{"compound": "orthorhombic Cu2SiSeS2", "space_group": "No. 44", "method": "DD-r2SCANH with spin-orbit coupling", "DD-r²SCANH direct–fundamental gap difference Eg,dir − Eg [eV]": 0.07}
{"compound": "trigonal PbAs2O6", "space_group": "No. 162", "method": "r²SCAN", "phononic thermal conductivity κph parallel to the crystallographic a axis at 300 K from the BTE at the r2SCAN level [W/m·K]": 10.36, "r2SCAN lattice thermal conductivity κL in the b direction at 300 K from the phonon Boltzmann equation [W/m·K]": 10.36, "lattice thermal conductivity along the c axis at 300 K (BTE, r2SCAN) [W/m·K]": 3.54, "MFP below which phonons contribute 50% of κ_lat at 300 K (r²SCAN, BTE) [nm]": 13.2, "isotopically pure average lattice thermal conductivity at 300 K (r2SCAN, BTE) [W/m·K]": 8.11, "4ph scattering rate Γ_4ph normalised by the total rate for heat-carrying modes at 300 K (BTE with r2SCAN force constants) [%]": 8.3}
{"compound": "triclinic BiTiNbO6", "space_group": "No. 1", "method": "r²SCAN", "high-frequency dielectric constant ε∞ (r2SCAN)": 5.51}
{"compound": "rhombohedral ZrSnO3", "space_group": "No. 160", "method": "r²SCAN", "formation enthalpy [eV atom⁻¹]": -2.66}